Calculated properties

DFT (r2SCAN) gives NbPSe [Immm] a phonon-limited resistivity at 300 K along the best direction of 44.60 μΩ cm.
DFT (PBEsol) predicts that LiCu2P2 [I4/mmm, #139] has a phonon-limited resistivity at 300 K along the best direction of 8.35 μΩ cm, a ratio of the highest to the lowest resistivity by direction of 1.30 and a resistivity at 300 K of a square wire 8 nm wide of 26.7 μΩ cm.